Simulation summary

reactant adduct in the vapor-phase protolysis step WCl<sub>5</sub> + CH<sub>3</sub>OH → W(CH<sub>3</sub>O)Cl<sub>4</sub> + HCl, doublet state by ωB97X-D3(BJ) -> H-Cl distance (bond that the reaction forms) 2.60 Å, H-Cl Mayer bond order (bond that the reaction forms) 0.03
beta-Si<sub>3</sub>N<sub>4</sub> (space group P6<sub>3</sub>/m), N interstitial (N<sub>i</sub>), charge -2, spin 1/2, about C1 symmetry, nucleus: N with 3 Si at 1.69 to 1.74 Å, 4.23 Å from the atom with the most spin by r2SCAN on HSE06 geometries (remark: this charge is never the stable one; in a test radical the isotropic part was over 25% off the all-electron value) -> isotropic ¹⁴N hyperfine coupling a 3.72 MHz, axial ¹⁴N hyperfine coupling b (A∥ = a + 2b) 1.18 MHz